ordered Cd$_{0.25}$Zn$_{0.75}$Te in Pmm2, neutral V$_\text{Zn}$ (site 1 of 2), 32-atom cell, from the pure elements
functional: WC
remark: doubtful
defect formation energy: 1.73 eV

Co$_2$AsTe$_2$ in P6$_3$/mmc, two-dimensional (2D) nanosheet, 4 layers
functional: rVV10
density of states within about 0.2 eV of the Fermi level: 0.564 states/eV per atom